Simulation summary

Crystal & System & Functional & Remark & Result \\
\hline
borosilicate glass with an atomic ratio B:Si = 4:15 (modeled as Si₃₀B₈O₇₂) & reaction Si-O + H2 → Si-H + H-O of one molecule with one Si-O bond, in the pre-reactive complex for attack at Si in 4-fold O coordination, at a typical 1.62 Å bond to a leaving O that links 2 Si at an angle of 136° & r2SCAN+rVV10 & the glass is a bond-switching model & separation between the Si under attack and the departing O 1.62 Å; separation between the Si under attack and the incoming molecule's attacking H 3.13 Å; H(attacking)–H(transferred) distance 0.74 Å; separation between the departing oxygen and the hydrogen being transferred 2.61 Å \\
phosphosilicate glass with one P to eight Si (modelled as Si32P4O74) & reaction Si-O + H2S → Si-SH + H-O of one molecule with one Si-O bond, at one 1.62 Å bond picked for a low transition state, with the attacked Si bonded to 4 O, and the leaving O to 2 Si at an angle of 132° to the bond, with the molecule beside it, before it reacts & r2SCAN+rVV10 & the glass is a bond-switching model & separation between the Si under attack and the departing O 1.63 Å; distance between the attacked Si and the S of the molecule 3.85 Å; distance between the attacking molecule's sulfur and the transferring hydrogen 1.34 Å; separation between the departing oxygen and the hydrogen being transferred 2.34 Å \\
Si₄O₅N₂ (amorphous) & reaction Si-O + H2 → Si-H + H-O of one molecule with one Si-O bond, at one 1.65 Å bond picked for a low transition state and for a low product, with the attacked Si bonded to 2 O and 2 N, and the leaving O to 2 Si at an angle of 91° to the bond, in the product & r2SCAN+rVV10 & a learned potential made the glass & separation between the Si under attack and the departing O 2.37 Å; separation between the Si under attack and the incoming molecule's attacking H 1.46 Å; H(attacking)–H(transferred) distance 3.12 Å; separation between the departing oxygen and the hydrogen being transferred 0.97 Å \\
densified vitreous SiO₂ & reaction Si-O + H2 → Si-H + H-O of one molecule with one Si-O bond, in the pre-reactive complex for attack at Si in 4-fold O coordination, at a typical 1.62 Å bond to a leaving O that links 2 Si at an angle of 137° & r2SCAN+rVV10 & the glass is a bond-switching model & separation between the Si under attack and the departing O 1.62 Å; separation between the Si under attack and the incoming molecule's attacking H 2.84 Å; H(attacking)–H(transferred) distance 0.74 Å; separation between the departing oxygen and the hydrogen being transferred 2.54 Å \\